Calculated properties

formula, space group, case, theory, remark, result
FeCo2Pt2Pd3, P4/nmm, 2 + 2 superlattice, DFT (LDA), doubtful: it includes the strain energy of another functional's geometry, E_f 0.0 eV per atom
HfS4W, "Cmm2, orthorhombic", -, r²SCAN+D3(BJ), -, mean atomic volume 20 Å³/atom
Ga2In2N2PSb, "C2, monoclinic", 1 + 1 superlattice, MACE-MPA-0 (machine-learned potential), -, bulk modulus B0 73 GPa
C3MgZn, "P2/m, monoclinic", 1 + 1 superlattice, hybrid DFT (HSE06), -, E_f 0.4 eV per atom